| Formula | Symmetry | System | Functional | Remark | Result |
|---|---|---|---|---|---|
| silicon monotelluride (SiTe) | Cm | - | r²SCAN + spin-orbit coupling | The undoped crystal's own electrons and holes change the coefficient by 10 μV/K or more up to 10¹⁸ per cm³ at 600 K and up to 10¹⁹ at 900 K, and the second set's often at heavier doping and lower temperature too. Those values, of which some even have their sign reversed, hang on the gap, and on giving electrons and holes the same relaxation time. r2SCAN usually makes a gap too narrow. HSE06 gives these bands a gap of 0.92 eV | lowest principal conductivity over scattering time at room temperature without doping 4.3e-06 ×10¹⁸ per Ω m s; lowest principal conductivity over scattering time at 600 K without doping 0.0047 ×10¹⁸ per Ω m s; lowest principal conductivity over scattering time at 900 K without doping 0.069 ×10¹⁸ per Ω m s |
| Ca1 O10 S3 | P21/c | - | r2SCAN meta-GGA | - | averaged Ca self-IFC 102 N/m; averaged S self-IFC 1266 N/m; averaged O self-IFC 402 N/m |
| Ga2 Mo1 O6 V1 | C2/c | at 300 K | r²SCAN+U | - | κph 13 W m-1 K-1; κL (isotopically pure) 13 W m-1 K-1; phonon thermal conductivity κph in grains of size 100 nm 7.0 W m-1 K-1; lattice component of thermal diffusivity 5.2 mm²/s; volumetric heat capacity at constant volume 2.50 MJ/(m³ K); anharmonic phonon linewidth as a percentage of phonon frequency (weighted by heat capacity) 1.0 |
| manganese tetraboride (MnB4) | Pnnm | - | r2SCAN meta-GGA | - | averaged Mn self-IFC 404 N/m; averaged B self-IFC 281 N/m |